First-principles data

Within PET-OMAD-S (machine-learned potential), Al<sub>3</sub>Ga<sub>2</sub>NP<sub>4</sub> in Cm, #8 is found to have an atomic volume of 18 Å³ per atom.
N<sub>8</sub>Si<sub>5</sub>Zr in Pm, #6 (-1.5% biaxial strain parallel to (010)) was studied in DFT-PBE, where its longest Si bond length in the first coordination shell equals 1.813 Å and its lattice strain perpendicular to the (010) planes equals 0.728 %.
Cs<sub>2</sub>F<sub>6</sub>InNi in Fm-3m, #225 was studied in DFT-r2SCAN, where its net magnetic moment μ equals 0.1 μB per atom.
Within DFT-PBEsol, Cu<sub>2</sub>Pb<sub>2</sub>Th in P4/nmm, #129 is found to have an atomic volume of 22 Å³ per atom.
Within DFT-r2SCAN, Lu<sub>2</sub>NiO<sub>6</sub>V in P2<sub>1</sub>/c, #14 is found to have a net magnetic moment μ of 0.3 μB per atom.
Within revPBE, Hf<sub>2</sub>Se<sub>8</sub>VZr in P-3m1, #164 is found to have a net magnetic moment μ of 0.1 μB per atom.
Within LAK, KLaO<sub>6</sub>Ru<sub>2</sub> in I-42m, #121 (+0.75% biaxial strain parallel to (001)) is found to have a D(E) averaged from about 0.2 eV below to about 0.2 eV above E<sub>F</sub> of 0.289 states/eV per atom, a spin polarization near the Fermi level of -89.17 % and a maximum local spin moment of 1.426 μB.
BrGaInSb in P3m1, #156 was studied in rev-vdW-DF2, where its D(E) averaged from about 0.2 eV below to about 0.2 eV above E<sub>F</sub> equals 0.263 states/eV per atom.
CdCl<sub>4</sub>Ni in C2/m, #12 (+1.2% [010] uniaxial strain) was studied in rVV10, where its atomic volume equals 23 Å³ per atom.
Within DFT (LDA), YSc2Ga2N5 in Imm2 (+1.6% uniaxial strain along [001], other dimensions held) is found to have an electron effective mass of 0.30 m_0.
CdHgSTe in P3m1, #156 (+1.5% [11-20] uniaxial strain) was studied in DFT (LDA), where its lowest Γ-point phonon frequency excluding acoustic modes (imaginary reported as negative) equals 19.62 cm-1.
CNTa<sub>2</sub>Ti<sub>4</sub> in P-3m1, #164 was studied in PET-OMat-S (machine-learned potential), where its heat of formation equals -0.7 eV atom⁻¹.